At the r2SCAN+rVV10 level, the band of the symmetric N-H stretch of weakly hydrogen-bonded NH2 bonded to Si (5 modes per cell) at the reacting site before the step N-H* + Hf(NEtMe)4 → N-Hf(NEtMe)3* + HNEtMe on β-Si3N4(0001) with 6.0 NH2 and 6.0 NH per nm² (1.5 nm² cell) shows a mean bond length ⟨r⟩ of the stretching bonds of 1.011 Å, an interatomic force constant along the bond axis, from the Cartesian Hessian of 41.8 eV/Å² and a H···N hydrogen-bond length of 2.24 Å.
At the r2SCAN+rVV10 level, Ag_6/InP(110) (clean surface) (most stable isomer lying flat on the surface) shows a d_min(Ag-Ag) in the cluster of 2.63 Å, a min. distance to a surface phosphorus atom of 2.39 Å, a total Bader charge of the cluster of 0.15 e, a Hirshfeld net spin population N↑ − N↓ of the cluster of 0.0 μ_B and an adhesion energy relative to the free cluster frozen in its supported geometry (positive = bound) of 7.69 eV.
According to transition-state theory on optB88-vdW//r2SCAN+rVV10, bis(ethylcyclopentadienyl)ruthenium adsorbed on a full inhibitor layer of tris(dimethylamino)(methyl)silane (bound by SiMe(NMe2)3 + H* → SiC5H15N2* + C2H7N; 1.4 per nm²) on a-SiO2 slab with 4.1 surface OH per nm² (surface cell area 1.45 nm², p = 10 Pa) (remark: not checked against measurements; one patch of a glass that a learned potential made; the slab has a lower form; with estimated vibrations) has a log10 of the equilibrium fractional coverage of the molecular (non-dissociated) precursor state at 250 °C, ignoring its reactions of -4.0.
At the CCSD(T)//ωB97M-V level, the gas-phase reaction BH2(iBu) → BH3 + Me2C=CH2 (remark: the same calculation in ωB97M-V missed its lab check; the saddle lies below the separated products) shows a single-step barrier height in enthalpy at 298 K of 66.1 kJ/mol.
At the DLPNO-CCSD(T)/CBS//B3LYP-D4 plus ωB97M-V/SMD solvation with no outer waters level, the aqueous equilibrium [GeF3(OH)2]⁻ + HF ⇌ [GeF4(OH)(H2O)]⁻ (remark: not checked against measurements, and ωB97M-V/SMD's mean absolute error on binding constants is 8.1 log units) shows a log K at 25 °C of 1.2.
According to r2SCAN+rVV10//rev-vdW-DF2, OCH(O)NCHO on Cu(111) (remark: the same calculation in rev-vdW-DF2 missed its lab check) has a ΔEf [H2O(g)/CH4(g)/NH3(g)/H2(g) reference] of 4.32 eV.
According to r2SCAN-D4//ωB97X-D3(BJ), the gas-phase dissociative ionization e⁻ + MgMeCl → MgCl⁺ + CH3 + 2 e⁻ (remark: not checked against measurements) has a 0 K thermochemical threshold energy of 10.24 eV.
According to transition-state theory on rev-vdW-DF2//r2SCAN+rVV10, the reaction PCl3 → PCl2* + Cl* on bare (100)-oriented Ge surface reconstructed into a p(2×2) pattern of tilted dimers (surface cell area 1.28 nm², p = 10 Pa) (remark: this method missed its lab check on sticking probabilities; a by-product's leaving isn't counted; a lower path may exist; the product can fall back, so it assumes a further step that takes 1 s) has a log10 of the net rate per site in s⁻¹ at 150 °C, for this reaction in the absence of competing ones of 4.3, a log10 of the net rate per site in s⁻¹ at 250 °C, for this reaction in the absence of competing ones of 4.1, a log10 of the net rate per site in s⁻¹ at 350 °C, for this reaction in the absence of competing ones of 2.8 and a log10 of the net rate per site in s⁻¹ at 450 °C, for this reaction in the absence of competing ones of 0.8.
According to RPBE//rev-vdW-DF2, SiH3 adsorbed on a NiSi(111) surface terminated by nickel and silicon and already carrying 1.9 cyclopentadienyl ligands per square nanometer (A = 1.54 nm²) (remark: the same calculation in rev-vdW-DF2 missed its lab check on clean surfaces) has a formation energy relative to SiH4(g) and H2(g) of -0.55 eV.
At the r2SCAN on HSE06 geometries level, a F interstitial neighboring a H interstitial in monoclinic ZrO2 (charge -1, spin 1/2, about C1 symmetry, nucleus: Zr with 7 O at 2.06 to 2.23 Å, 3.42 Å from the atom with the most spin) (remark: not checked against measurements; this charge is never the stable one) shows a ⁹¹Zr nuclear quadrupole coupling constant (NQCC) of -25.9 MHz.
At the r2SCAN+rVV10 level, Mg/Nb co-doped zinc-blende GaN (4.17% Mg and 2.08% Nb, as fractions of cation sites) (unstressed, disorder represented by a single Ga45Mg2NbN48 quasirandom cell) shows an effective CN of Ga of 4.0, an average bond distance of Ga to its bonded neighbors of 1.945 Å, an effective CN of Nb of 4.0, an average bond distance of Nb to its bonded neighbors of 1.948 Å, an effective CN of Mg of 4.0 and an average bond distance of Mg to its bonded neighbors of 2.033 Å.
At the PBEsol level, Ag on a lattice site neighboring a single vacancy in Nb (in the lowest-energy configuration along its migration path) (remark: a rival form or path lies close; this method missed its lab check) shows a relaxation volume of -8.6 Å^3.
At the optB88-vdW//rev-vdW-DF2 level, the reaction SiClN(CH3)2* → N(CH3)2* + SiCl* on Si-terminated PtSi(011) (axes b < a < c) (remark: the same calculation in rev-vdW-DF2 missed its lab check) shows an activation energy from the adsorbed reactant of 0.50 eV.
According to r2SCAN (VASP), platinum replacing aluminum at the intrinsic stacking fault on the (111) plane in Al in No. 225 has a platinum Bader net charge at the nearest site to the fault plane of -3.2 e, a distance from Pt on the site closest to the fault plane to its nearest Al neighbor of 2.694 Å, a distance of the Pt atom from its nominal position when occupying the site nearest the fault plane of 0.13 Å, a platinum Bader net charge away from the fault (bulk-like site) of -3.3 e, a d_min(Pt–Al) far from the fault of 2.784 Å and a distance of the Pt atom from its ideal site in the bulk-like region far from the fault of 0.00 Å.
At the RPBE on rescaled r2SCAN geometries level, an unsupported (0001) film with a thickness of 0.44 nm, made of NbSi2 in No. 180 (2 ML, T = 300 K, I ∥ [10-10]) (remark: not checked against measurements) shows a ballistic conductance divided by width (Gb/W) of 4.51 G₀/nm, a specific ballistic conductance Gb/A of 0.789 ×10¹⁵ S/m², a ballistic conductance per unit area normalised by its bulk value of 2.31 and an electrical conductivity normalized to the bulk value for the same constant relaxation time of 3.15.
According to harmonic transition-state theory on r2SCAN+rVV10//rev-vdW-DF2, the Al(CH₃)Cl₂* fragmentation step giving AlCl₂* + CH₃* on a RhAl(110) slab with an Al/Rh mixed termination (remark: the same calculation in rev-vdW-DF2 missed its lab check on barriers) has a log10 kf(200 °C) in s⁻¹ of 8.7, a log10 kf(300 °C) in s⁻¹ of 9.2, a log10 kf(400 °C) in s⁻¹ of 9.6, a log10 of the backward rate constant in site⁻¹ s⁻¹ at 300 °C and unit coverages of 9.8 and a reactive sticking coefficient at 300 °C (log10) of 0.0.
At the HSE06 level, As on a lattice site neighboring Pt on a lattice site in Si (charge -1, spin 1, about C3v symmetry, nucleus: Si with 1 Pt at 2.31 Å and 3 Si at 2.33 to 2.36 Å, 2.31 Å from the atom with the most spin, mean of 3 alike) (remark: the ground state is unsure; sensitive to the k-mesh; rough, as it's sensitive to the k-mesh; the isotropic part lacks core polarization) shows a Fermi-contact hyperfine coupling a for silicon-29 of -63.3 MHz and an anisotropic part b of the silicon-29 hyperfine interaction (where A∥ = a + 2b) of -9.75 MHz.
At the r2SCAN level, an O atom (bonded to 3 In; 3.65 Å from the defect) at interstitial H (charge -1; as a hydroxyl; nearest metals Ga at 2.4 Å, Zn at 2.6 Å, Ga at 2.6 Å, Ga at 2.6 Å and In at 2.9 Å) in amorphous phase of In-Ga-Zn-O with 2:1:1 cation stoichiometry (remark: such values missed their lab check; a learned potential made the glass; the structure isn't a minimum in HSE06; metals trap two of the electrons, and in HSE06 such forms are almost never as stable as charge +1; includes a lasting rearrangement of the glass) shows a ¹⁷O quadrupolar coupling constant C_Q of 4.84 MHz and a quadrupole asymmetry parameter η of 0.32.
At the r2SCAN level, an Ar interstitial in CuAl2 in No. 140 (ground-state configuration, 8 Al and 4 Cu around Ar, matrix Al forced out of lattice positions) shows a closest Ar-Al contact of 2.55 Å, a closest Ar-Cu contact of 3.09 Å and a d(Ar–V_Al) with the vacancy at the nearest ideal Al site of 1.81 Å.
According to r2SCAN, substitutional S on the W sublattice at the (211) twin boundary in C11b WSi2 (one solute per 0.85 nm² of boundary area) (remark: not checked against measurements) has a Rice-Wang change in work of separation per solute atom, solute left in its as-cleaved position (negative if embrittling) of -3.13 eV, a change in work of separation per unit area (solute left in its as-cleaved position) of -0.59 J m⁻² and an as-cleaved fracture-surface segregation energy relative to substitutional solute in bulk WSi2 (negative = attractive) of -5.48 eV.
According to rev-vdW-DF2 on r2SCAN+rVV10 geometries, one Re atom on suspended single-layer 1H-MoS2 with a pair of neighbouring V_S in the upper face (remark: the same calculation in r2SCAN+rVV10 missed its lab check; a second code binds it more weakly) has a penetration transition-state energy vs. free atom of -1.94 eV.
According to rev-vdW-DF2, SiHCl2/CoSi(100) with mixed Co/Si termination (remark: this method missed its lab check) has a reaction energy to form it from the gases HCl, SiH4 and H2 of -3.11 eV.
At the r2SCAN+rVV10 level, the reaction C5H14NSi* + NH3 → SiMe3(NMe2) + NH2* at a full inhibitor layer of (dimethylamino)trimethylsilane (bound by SiMe3(NMe2) → SiC5H14N* + ½ H2; 2.0 per nm²) on bare W(110) surface (supercell area of 1.48 nm²) (remark: this method missed its lab check on layers' densities and losses; includes a rearrangement of the surface) shows an Ea from the adsorbed state of 1.09 eV.
At the HSE06 level, YPdZn in No. 62 (r²SCAN meta-GGA geometry, axes labelled c, a, b from longest to shortest) shows an a-axis ρ₀λ figure of merit in the constant-mean-free-path approximation of 16.0 ×10⁻¹⁶ Ω m², a product of bulk resistivity and electron mean free path for current along b, with constant mean free path of 10.2 ×10⁻¹⁶ Ω m², a ρλ along the c axis at constant λ of 38.7 ×10⁻¹⁶ Ω m² and a constant-mean-free-path ρλ (harmonic mean over the three principal axes) of 16.1 ×10⁻¹⁶ Ω m².